Compound  Symmetry  Case  Functional  Mean atomic volume [Å³ per atom]
Ca4Si2Se7S  Pm  +1.6% biaxial strain in the (100) plane  r2SCAN  26
Br6Tl2Zr  No. 12  -  PBEsol  32